Computed values

RuGe in Pm-3m, no. 221, (110) facet, 4.2 Å thin film
functional: r²SCAN
surface energy per unit area: 1.50 J m-2

ordered Ba0.2Sr0.8 in R-3m, no. 166, (0001) facet, 17.2 Å thin film
functional: PET-MAD-S 1.6 (machine-learned potential)
surface energy per unit area: 0.36 J m-2

SrCu2O3 in Pmmn, no. 59, (100) facet, 4.0 Å thin film
functional: GGA-PBE
surface energy per unit area: 0.81 J m-2

ordered Mg0.5Cd0.5Se in P3m1, no. 156, (11-20) facet, 4.3 Å thin film
functional: AM05
remark: doubtful: it includes the strain energy of another functional's geometry
surface energy per unit area: 0.32 J m-2

rock-salt HfN, (001) facet, 11.3 Å thin film
functional: GGA-PBEsol
surface energy per unit area: 1.68 J m-2

h-BN-type MgO, (11-20) facet, 5.2 Å thin film
functional: MACE-MPA-0 (machine-learned potential)
surface energy per unit area: 1.11 J m-2
experiment: MgO (phase not stated): surface energy 1.2 J/m² (single crystal, 77 K, approximate mean effective surface energy to initiate cleavage, pre-cracked and tested at -196 C, double-cantilever beam cleavage)

LuNbO4 in P21, (001) surface, 5.3 Å film
functional: GGA-PBEsol
remark: doubtful: it includes the strain energy of another functional's geometry
surface energy per unit area: 1.93 J m-2

HfTiO4 in C2/m, (100) surface, 18.3 Å film
functional: r2SCAN+D3(BJ)-ATM
remark: doubtful: it includes the strain energy of another functional's geometry
surface energy per unit area: 1.90 J m-2

costibite CoSbS, (010) facet, 9.7 Å thin film
functional: DFT-LDA
surface energy per unit area: 1.57 J m-2

ω-Ti, (10-10) facet, 10.6 Å thin film
functional: GGA-PBE
surface energy per unit area: 2.42 J m-2
experiment: Ti (phase not stated): mean surface energy 1.7 J/m² (high temperature, printed temperature unit doubtful)

GaPO4 in I-4, (100) surface, 7.4 Å film
functional: PW91
remark: doubtful: it includes the strain energy of another functional's geometry
surface energy per unit area: 0.84 J m-2

TaNiAl2 in I-4m2, (100) surface, 7.6 Å film
functional: PW91
remark: doubtful: it includes the strain energy of another functional's geometry
surface energy per unit area: 1.79 J m-2

PbSi2Ge3 in Imm2, no. 44, (010) facet, 18.3 Å thin film
functional: GGA-PBE
remark: doubtful: it includes the strain energy of another functional's geometry
surface energy per unit area: 0.92 J m-2

Sc2InN3 in P-3m1, (10-10) surface, 5.6 Å film
functional: GGA-PBE
surface energy per unit area: 2.56 J m-2

WSiC2 in P63mc, no. 186, (11-20) facet, 4.7 Å thin film
functional: PET-OMat-S (machine-learned potential)
surface energy per unit area: 1.98 J m-2

SrCaSi in Pnma, (001) surface, 18.0 Å film
functional: GGA-PBE
remark: doubtful: it includes the strain energy of another functional's geometry
surface energy per unit area: 0.76 J m-2

BeZn2S2Se in Imm2, (010) surface, 16.7 Å film
functional: MACE-MPA-0 (machine-learned potential)
surface energy per unit area: 0.45 J m-2

cubic LaOF in F-43m, no. 216, (110) facet, 4.1 Å thin film
functional: GGA-PBE
surface energy per unit area: 0.54 J m-2

ZrNiSi2 in Pmn21, no. 31, (100) facet, 7.7 Å thin film
functional: SevenNet-0 (machine-learned potential)
surface energy per unit area: 1.16 J m-2

Sr2CuO4 in I4/mmm, (001) surface, 18.3 Å film
functional: r²SCAN
surface energy per unit area: 0.63 J m-2

Sn3SiGeC3 in R3m, (11-20) surface, 3.6 Å film
functional: PW91
remark: doubtful: it includes the strain energy of another functional's geometry
surface energy per unit area: 0.47 J m-2

La2Sb in I4/mmm, no. 139, (100) facet, 9.3 Å thin film
functional: GGA-PBE
surface energy per unit area: 0.77 J m-2

Ni3Al4 in C2/m, no. 12, (001) facet, 13.7 Å thin film
functional: GGA-PBE
surface energy per unit area: 1.38 J m-2

T2-MgAl2C2, (10-11) facet, 10.5 Å thin film
functional: PET-MAD-S 1.6+D3(BJ) (machine-learned potential)
surface energy per unit area: 1.84 J m-2

MgTaNbO6 in P-421m, (001) surface, 9.2 Å film
functional: WC
remark: doubtful: it includes the strain energy of another functional's geometry
surface energy per unit area: 2.15 J m-2

NiAg in P-6m2, no. 187, (11-20) facet, 5.4 Å thin film
functional: EAM (force field)
surface energy per unit area: 1.21 J m-2

ordered Hg0.2Zn0.8S in R3m, no. 160, (11-20) facet, 3.8 Å thin film
functional: GGA-PBEsol
surface energy per unit area: 0.34 J m-2

BPS4 in I-4, (100) surface, 7.9 Å film
functional: r²SCAN
surface energy per unit area: 0.65 J m-2

Hf3ZrTi2N6 in C2/m, no. 12, (100) facet, 14.1 Å thin film
functional: SevenNet-0 (machine-learned potential)
surface energy per unit area: 2.38 J m-2

LaSi2TaO8 in I-4m2, (100) surface, 3.4 Å film
functional: GGA-PBEsol
surface energy per unit area: 0.88 J m-2

beta-Si3N4, (0001) facet, 5.8 Å thin film
functional: vdW-DF-cx
remark: doubtful: it includes the strain energy of another functional's geometry
surface energy per unit area: 3.06 J m-2
experiment: Si3N4 (phase not stated): mean surface energy 1.8 J/m² (clean powder surface)

Co2NiSi6 in P-3m1, no. 164, (11-20) facet, 5.7 Å thin film
functional: GGA-PBE
surface energy per unit area: 1.61 J m-2